Calculated properties

* CuMgP4O12 in C2/c: r2SCAN meta-GGA Cu local moment 0.76 Bohr magnetons